Simulation summary

When Ba₂YAg₅S₆ in C2/m is calculated with DFT (r2SCAN), the CBM effective mass is 0.59 m_0.
When BiMn₂PaO₈ in I4̄m2 is calculated with r2SCAN+U shifted to the HSE06 gap, the refractive index in the long-wavelength limit is 2.48, the high-frequency relative permittivity is 6.14, the optical constant n at 589 nm is 2.82, the birefringence in the long-wavelength limit is 0.150, the optical birefringence at 589 nm is 0.098 and the direct optical absorption onset E_onset at 1 μm⁻¹ is 2.15 eV.
When CaMgGe2S6 in C2/c is calculated with DFT (r2SCAN), the effective mass of holes in a direction inclined at 4° to [101̄] is 0.61 m_0, the m* of holes at 29° from the normal to (001) is 2.9 m_0 and the hole eff. mass (b direction) is 4.0 m_0.
We ran DFT (r2SCAN) on Li3TlPa4S12 in Im-3 and found that its asymmetry parameter η of the Pa EFG tensor is 0.00, its S-site Vzz is 0.62 ×10²¹ V/m², its asymmetry parameter η of the S EFG tensor is 0.22, its size of the S NMR quadrupolar coupling CQ is 1.04 MHz and its highest nuclear quadrupole resonance frequency of sulfur is 0.522 MHz.
We ran r2SCAN+rVV10 on La4CuTe3 in Cmmm and found that its mean La Bader volume is 25.1 Å^3, its mean Cu Bader volume is 33.6 Å^3 and its mean Te Bader volume is 41.9 Å^3.
We ran DFT (r2SCAN) on Zr₂RhSi in Pmc2₁ and found that its Rh-site Vzz is 9.17 ×10²¹ V/m², its asymmetry parameter η of the Rh EFG tensor is 0.29, its Si-site Vzz is 0.70 ×10²¹ V/m² and its asymmetry parameter η of the Si EFG tensor is 0.45.
When AgSnSb₂Te₄ in P2/m is calculated with r2SCAN+rVV10, the absorption cross section per unit volume of a small sphere in water from 400 to 700 nm is 7.6 μm²/μm³ and the absorption cross section per unit volume of a small sphere in water from 700 to 1350 nm is 2.6 μm²/μm³.
When TaP₂ in C2/m is calculated with DFT (r2SCAN), the ε2^inter(3 eV) is 16 and the ε2^inter(5 eV) is 19.
When Cs₂RbCrO₄ in C2 is calculated with r2SCAN+U, the Cs-site Vzz is 13.5 ×10²¹ V/m², the asymmetry parameter η of the Cs EFG tensor is 0.77, the size of the Cs NMR quadrupolar coupling CQ is 1.12 MHz, the highest nuclear quadrupole resonance frequency of cesium is 0.224 MHz, the Rb-site Vzz is -3.99 ×10²¹ V/m² and the asymmetry parameter η of the Rb EFG tensor is 0.05.
We ran r2SCAN + SOC on C8H22Br2Si3 in C2/c and found that its valence-band spin splitting is 0.00 meV, its coefficient α of the SOC-induced valence-band spin splitting is 0.00 eV Å, its CB spin splitting is 0.00 meV and its spin-splitting coefficient αCB is 0.00 eV Å.
When Pa2O3Br4 in C2/m is calculated with r2SCAN+rVV10, the Pa–O nearest-neighbor distance is 2.07 Å and the Pa–Br nearest-neighbor distance is 2.91 Å.
When Zn3(AsO4)2·8H2O in C2/m is calculated with r2SCAN+rVV10 shifted to the HSE06 gap, the direct optical absorption onset E_onset at 1 μm⁻¹ is 6.10 eV, the calculated onset–gap separation (E_onset − E_gap) is 0.68 eV, the direct optical absorption onset E_onset at 10 μm⁻¹ is 6.86 eV, the direct-transition absorption coefficient α(589 nm) is 0.00 per μm and the photovoltaic efficiency limit of a 0.5 μm film from direct optical transitions is 0.0 %.
When BaMg3Pt2 in C2/m is calculated with DFT (r2SCAN), the per-atom electron population of the occupied Ba(5p) states is 6.0, the centroid of the occupied Ba 5p PDOS (EF = 0) is -13.65 eV, the per-atom electron population of the occupied Pt(5d) states is 9.5 and the centroid of the occupied Pt 5d PDOS (EF = 0) is -3.06 eV.
When K2PtCl6-type (NH₄)₂ReBr₆ is calculated with hybrid DFT (HSE06), the calculated band-gap energy is 2.50 eV.
We ran DFT (r2SCAN) on HfTi₂Al in Cmcm and found that its mean Hf Bader volume is 20.9 Å^3, its mean Ti Bader volume is 14.6 Å^3 and its mean Al Bader volume is 21.5 Å^3.
We ran DFT (r2SCAN) on CaMgCuGe₂ in I4̄m2 and found that its plasma frequency ωp is 4.50 eV, its vF,rms is 8.56 ×10⁵ m/s, its bulk resistivity × electron mean free path is 21.3 ×10⁻¹⁶ Ω m², its smallest intraband plasma frequency is 3.92 eV, its maximum plasma frequency is 4.76 eV and its ρλ product along the best axis is 19.6 ×10⁻¹⁶ Ω m².
When CaC₂O₄·3H₂O in P1̄ is calculated with hybrid DFT (HSE06), the calculated direct band gap is 5.47 eV and the calculated SOC-corrected band gap is 5.44 eV.
When CuHg₂InSe₄ in Cm is calculated with r2SCAN+rVV10, the C44 is 14.3 GPa, the C55 is 20.9 GPa, the C66 is 13.5 GPa, the C15 is 8.4 GPa, the C25 is -2.1 GPa and the C35 is 0.0 GPa.
When Sr₅Si₆ in Cmmm is calculated with DFT (r2SCAN), the ε2^inter(0.5 eV) is 21, the ε2^inter(0.75 eV) is 16, the ε2^inter(1 eV) is 21, the ε2^inter(1.25 eV) is 11, the ε2^inter(1.5 eV) is 6.8 and the ε2^inter(2 eV) is 6.1.
We ran DFT (r2SCAN) on the 193Ir Mössbauer resonance in Mg₂IrAu in Fm3̄m and found that its Ir isomer shift δ (vs. Ir metal) is 0.06 mm/s and its ΔEQ(Ir) is 0.00 mm/s.
We ran DFT (r2SCAN) on Rb₂PuAs₂O₆ in C2/m and found that its electron effective mass for density of states calculations is 5.1 m_0, its Nc at 300 K is 2.9e+20 cm⁻³, its ΔE to next CB (same spin) is 0.14 eV, its exchange splitting between the conduction band minima of the two spin channels is 1.08 eV, its effective mass of a hole (m*h) is 3.1 m_0 and its density of states effective mass of holes is 6.0 m_0.
We ran r2SCAN+rVV10 on KNpCl₅ in C2/c and found that its magnetic moment is 0.00 μB/atom.
When La₂MgIr₃As₄ in P4̄m2 is calculated with DFT (r2SCAN), the Ir–As nearest-neighbor distance is 2.46 Å, the Mg–As nearest-neighbor distance is 2.63 Å and the La–As nearest-neighbor distance is 3.27 Å.
We ran DFT (r2SCAN) on CaNiSi in C2/m and found that its mean Ca Bader volume is 14.4 Å^3, its mean Ni Bader volume is 20.2 Å^3 and its mean Si Bader volume is 21.8 Å^3.